| Crystal | System | Method | Remark | Si segregation energy relative to the slab centre (negative if favourable) [eV per Si] |
|---|---|---|---|---|
| freestanding (001)-oriented ZrO2 thin film 6 cation layers thick, cut from the ferroelectric orthorhombic Pca2_1 phase | polar c axis, 1×2 cell, 2 OH⁻ on the P+ face, 2 H⁺ on the P− face and 1 Si_Zr per 53 Å², Si in the P− surface cation layer | r2SCAN+rVV10 | this method missed its lab check | -1.879 |
| a free-standing (100) film of 6 cation layers cut from polar orthorhombic (Pca21) Hf0.5Zr0.5O2 | polar axis c, Hf and Zr in alternate planes, 1×2 cell, bare, doped with 1 Si for Hf per 51 Å² cell, dopants in the second cation layer at the face with the lower vacuum level before doping | one-shot HSE06 on r2SCAN+rVV10 orbitals and geometries | the same calculation in r2SCAN+rVV10 missed its lab check; the doped film is only metastable; includes the doped film's leaving its phase with the dopants in the middle | 0.262 |
| a free-standing (001) film of 6 cation layers cut from monoclinic (P21/c) HfO2 | 2×1 cell, bare, doped with 1 Si for Hf per 53 Å² cell, dopants in the second cation layer | LDA on r2SCAN+rVV10 geometries | the same calculation in r2SCAN+rVV10 missed its lab check | -0.449 |